With r²SCAN+rVV10, we obtain for F6H6O2Zr in C2/c, No. 15 an effective mass of electrons along the crystallographic c axis of 13 m_0. With r2SCAN, we obtain for Co2Hf5PdZr2 in P4/mbm, No. 127 a magnitude of the Co quadrupole coupling constant of 83.6 MHz, a highest pure quadrupole resonance frequency of cobalt of 17.8 MHz, an electric field gradient (EFG) Vzz at palladium nuclei of 4.06 ×10²¹ V/m², an EFG asymmetry parameter η at the Pd site of 0.00, a magnitude of the Pd quadrupole coupling constant of 64.8 MHz and a highest pure quadrupole resonance frequency of palladium of 19.4 MHz. With r2SCAN, we obtain for Mg8Rh2Pt in C2/m a spectral reflectance R(λ) at 450 nm of 56 %, a spectral reflectance R(λ) at 550 nm of 56 %, a spectral reflectance R(λ) at 633 nm of 60 % and a spectral reflectance R(λ) at 650 nm of 61 %. With r2SCAN, we obtain for KLi4Cu3F12 in Im-3 a Cu–F nearest-neighbor distance of 1.85 Å, a Li–F nearest-neighbor distance of 2.02 Å and a K–F nearest-neighbor distance of 2.73 Å. With r²SCAN with spin–orbit coupling, we obtain for AlO4RbTi in Pna21, No. 33 a valence-band spin splitting of 0.00 meV and a spin-orbit-induced spin splitting in the conduction band of 0.00 meV. Calculations on GeIrSc in P-62m, No. 189 with r2SCAN yield an E_f of -1.03 eV per atom. Calculations on Ag8Al4Zn in C2/m, No. 12 with r2SCAN yield an Ag–Zn nearest-neighbor distance of 2.75 Å and an Ag–Al nearest-neighbor distance of 2.77 Å. With HSE06, we obtain for C6H5ClIN in P212121, No. 19 a computed band-gap energy of 4.01 eV. With r²SCAN+rVV10, we obtain for CsCuIF in P3m1 a number of 5p electrons per cesium atom in filled states of 6.0, a band center ε_5p − E_VBM of occupied Cs states of -8.24 eV, a number of 3d electrons per copper atom in filled states of 9.9, a band center ε_3d − E_VBM of occupied Cu states of -1.04 eV, a number of 5p electrons per iodine atom in filled states of 5.5 and a band center ε_5p − E_VBM of occupied I states of -3.56 eV. With r2SCAN, we obtain for Ca3RhZn in Pmmn, No. 59 a mean Ca Bader volume of 17.0 Å^3, a mean Rh Bader volume of 41.7 Å^3 and a mean Zn Bader volume of 39.6 Å^3. With r2SCAN, we obtain for Au2BaInZn in I-4m2, No. 119 a wavelength of the reflectance dip of 660 nm and a dip reflectance of 63 %. With r²SCAN+rVV10, we obtain for C15H15NO4S in P-1, No. 2 an E_hull of 217 meV per atom, a cohesive energy (E_coh) of 4.94 eV per atom and a density of 1.47 g/cm^3. With r2SCAN, we obtain for FeRh3 in P63/mmc a slope of ln(magnetic moment) vs. ln(volume) of 0.76 and an incompressibility K of 242 GPa. Calculations on FeMnPt2 in Cmmm, No. 65 with r2SCAN yield a volume per atom of 14.3 Å³ per atom. With r2SCAN, we obtain for Al2SiS in I-42d a hole effective mass in the ab plane of 0.73 m_0 and a c-axis hole mass mh,c of 0.66 m_0. With r2SCAN, we obtain for GePt2Si in P21/m, No. 11 a volume-normalised absorption cross-section of a small spherical particle in water over 400–700 nm of 11 μm²/μm³ and a volume-normalised absorption cross-section of a small spherical particle in water over 700–1350 nm of 7.2 μm²/μm³.